compound; space group; case; functional; remark; top optical phonon [cm⁻¹]
TaWN; P4/nmm; -; MACE-MPA-0 (machine-learned potential); without LO-TO splitting; 362
C10H18Br2N4S2Sn; P-1; at 3 GPa; r2SCAN+D3(BJ); "doubtful: the cells may differ in a second way, such as a distortion that only some of them made, so their differences needn't come from the stated change; without LO-TO splitting"; 3414
Sc5SnTe4; I4/m; -; PET-OMat-S (machine-learned potential); without LO-TO splitting; 208
NaRuS2; P-3m1; -; LDA; without LO-TO splitting; 323
As6WO12; R-3; -; PET-OMat-S (machine-learned potential); without LO-TO splitting; 834
La2Rh3Ag; R-3m; -; PBEsol; without LO-TO splitting; 257
Pt6Zn3Al2Ga; Cmmm; -; PBEsol; without LO-TO splitting; 329
MgTiS3; C2/c; -; MACE-MPA-0 (machine-learned potential); without LO-TO splitting; 432
TaVCo6; Pmm2; -; PBEsol; without LO-TO splitting; 290
TiAgGe2; P4/nmm; -; PBEsol; without LO-TO splitting; 239
Cs2NpCl6; Fm-3m; -; PBEsol; without LO-TO splitting; 299
Pb4SnSe2Te3; Imm2; -; PET-OMat-S (machine-learned potential); without LO-TO splitting; 127
LaLuH2O2S2; Pm; -; MACE-MPA-0 (machine-learned potential); without LO-TO splitting; 3481
CsCdCO3F; P-6m2; -; SevenNet-0+D3(BJ) (machine-learned potential); without LO-TO splitting; 1423
MgHg3SSe3; P3m1; -; LDA; without LO-TO splitting; 306
Cr2AuN; Pmmn; -; PBEsol; "not the ground state; doubtful; without LO-TO splitting"; 625
Pd2TeSe6; P-31m; -; r²SCAN; without LO-TO splitting; 213
Ni3AuInBi; P-6m2; -; PET-OMat-S (machine-learned potential); without LO-TO splitting; 176
MgSnSb2; I-42d; -; PET-OMAD-S (machine-learned potential); without LO-TO splitting; 253
PdNiSi; P4/nmm; -; SevenNet-l3i5 (machine-learned potential); without LO-TO splitting; 402
MgAg2MoSe4; I-4; -; PET-OMat-S (machine-learned potential); "not the ground state; without LO-TO splitting"; 268
NaAlTe2; I-42d; -; r²SCAN; without LO-TO splitting; 331
Ni4AgGa; Cmmm; -; HSE06; without LO-TO splitting; 248
NaLuTe2; P63/mmc; -; PBEsol; without LO-TO splitting; 180